Within r²SCAN with the RPA's correction, V_Pt^{×} in cubic Pt7Ir (space group Fm-3m) is found to have a V_Pt formation energy (RPA-corrected) of 0.69 eV.